First-principles data

amorphous Si₃N₄ surface with 4.3 NH₂ nm⁻² and 4.3 NH nm⁻², reaction N-H* + Si(nBu)(OH)3 → N-Si(nBu)(OH)2* + H2O (Si(nBu)(OH)3 = butyltrihydroxysilane), lateral cell area 1.16 nm², under 10 Pa of gas by transition-state theory on rev-vdW-DF2//r2SCAN+rVV10 (remark: this method missed its lab check on sticking probabilities; its edge-sharing tetrahedra may be unusually reactive; one patch of a glass that a learned potential made; the slab has a lower form; with estimated vibrations) -> log10[k(250 °C)/s⁻¹] for the adsorbed precursor state reacting -2.1
amorphous HfO₂ film surface with an areal OH density of 6.7/nm², reaction O-H* + HfCp(NMe2)3 → O-Hf(C5H5)(NMe2)2* + HNMe2 (HfCp(NMe2)3 = (cyclopentadienyl)tris(dimethylamido)hafnium) at a full inhibitor layer of pivalic acid (bound by tBuCOOH + OH* → C5H9O2* + H2O; 3.3 per nm²), less one molecule per cell,, lateral cell area 1.19 nm², under 10 Pa of gas by transition-state theory on HSE06-D3(BJ)//r2SCAN+rVV10 (remark: not checked against measurements; one patch of a glass that a learned potential made; with estimated vibrations) -> log10[k(250 °C)/s⁻¹] for the adsorbed precursor state reacting -13.7